Computed values

[GGA-PBEsol] Pb2RuTaO6 in P4/mmm, at 10 GPa: density of states within about 0.2 eV of the Fermi level = 0.327 states/eV per atom, spin polarisation near the Fermi level = -27.63 %, largest spin moment on one atom = 0.466 μB
[DFT-LDA] SrAlBr₆ in Fm3̄m, no. 225: density of states within about 0.2 eV of the Fermi level = 0.989 states/eV per atom
[TM] Hf₂Zr₆ON in Fm3̄m, no. 225: density of states within about 0.2 eV of the Fermi level = 0.800 states/eV per atom
[SCAN+rVV10] Ba₂Cu₂PAs in P6̄m2, no. 187: density of states within about 0.2 eV of the Fermi level = 0.104 states/eV per atom
[WC] Ge₇Si₂C in R3m, no. 160, at a pressure of 12 GPa: density of states within about 0.2 eV of the Fermi level = 0.102 states/eV per atom
[DFT-LDA] RhIrNi₂Al₄ in Pmm2, no. 25: density of states within about 0.2 eV of the Fermi level = 0.399 states/eV per atom
[rev-vdW-DF2] C11b Ti₂Pd, +1.5% strain applied along the [001] axis: density of states within about 0.2 eV of the Fermi level = 0.679 states/eV per atom, mean Fermi velocity = 3.942 10⁵ m/s
[DFT-LDA] ScPd5In2 in I4/mmm: density of states within about 0.2 eV of the Fermi level = 0.328 states/eV per atom
[r2SCAN meta-GGA] L10 NiFe, strained +3.38% in shear between [001] and [100]: density of states within about 0.2 eV of the Fermi level = 0.550 states/eV per atom, mean Fermi velocity = 5.671 10⁵ m/s, spin polarisation near the Fermi level = -55.89 %, largest spin moment on one atom = 3.030 μB [observed: unstrained Fe0.5Ni0.5 (alloy, Fm-3m): ordered moment = 2.6 μB (for Fe, neutron diffraction and magnetometry)]
[DFT-LDA] MoPd2 in Cmcm: density of states within about 0.2 eV of the Fermi level = 0.576 states/eV per atom
[r2SCAN meta-GGA] LaZn₃Al in I4mm, no. 107, under uniaxial strain of +1.6% in the [110] direction, other dimensions fixed: density of states within about 0.2 eV of the Fermi level = 0.401 states/eV per atom, energy relative to the unstrained cell = 1.832 meV/atom, uniaxial stress, positive in tension = 1.973 GPa
[optB88-vdW] O (oxygen) in I4/mmm, no. 139, at a pressure of 4 GPa: density of states within about 0.2 eV of the Fermi level = 0.390 states/eV per atom, mean Fermi velocity = 5.521 10⁵ m/s
[r2SCAN meta-GGA] Mg₂Cu in P3̄m1, no. 164: density of states within about 0.2 eV of the Fermi level = 0.336 states/eV per atom
[HSE06 hybrid DFT] RhPt5Ag4 in P4/mmm: density of states within about 0.2 eV of the Fermi level = 0.427 states/eV per atom
[r²SCAN+SOC] CeMnCuGe₂ in I4̄m2, no. 119: density of states within about 0.2 eV of the Fermi level = 0.533 states/eV per atom, largest spin moment on one atom = 3.596 μB, largest orbital moment on one atom, in size = 0.187 μB
[WC] RuWO₅ in Amm2, no. 38, (100) plane strained biaxially by +1.5%: density of states within about 0.2 eV of the Fermi level = 0.241 states/eV per atom